- orthorhombic Ag2Au8Ni5 (space group Pnnm): PBE E_form 0.09 eV/atom